Simulation summary

Formula	Case	Theory	Remark	Result
MoCl$_{4}$(a) → MoCl$_{3}$(a) + Cl(a) on the Mo(110) surface with a preadsorbed hydrogen density of 5.3 atoms/nm²	1.12 nm² surface supercell	harmonic transition-state theory on r2SCAN+rVV10//rev-vdW-DF2	the same calculation in rev-vdW-DF2 missed its lab check on clean surfaces' barriers; it may split as it lands; the barrier may be too low, as DFT didn't follow the whole path; may be too fast, as any rise to the separated fragments isn't counted	log10 of the forward rate constant in s⁻¹ at 200 °C 9.3; log10 of the forward rate constant in s⁻¹ at 300 °C 9.8; log10 of the forward rate constant in s⁻¹ at 400 °C 10.2
reaction RuCp2* + O* → Ru(cyclo[CCHCHCHCH])(Cp)* + OH* on Ru(0001)	-	harmonic transition-state theory on rev-vdW-DF2	this method missed its lab check on barriers	log10 of the forward rate constant in site⁻¹ s⁻¹ at 200 °C and unit coverages 4.5; log10 of the forward rate constant in site⁻¹ s⁻¹ at 300 °C and unit coverages 5.9; log10 of the forward rate constant in site⁻¹ s⁻¹ at 400 °C and unit coverages 6.9; lg(k$_{rev}$/s⁻¹) at 300 °C, site-normalised, unit coverages -9.4